Mn3Si2Se6 (space group P-31c) was studied in HSE06, where its computed E_g^dir equals 2.32 eV and its computed E_gap with SO coupling equals 2.03 eV.
HgP (space group R-3m) was studied in HSE06, where its computed E_g^dir equals 0.94 eV.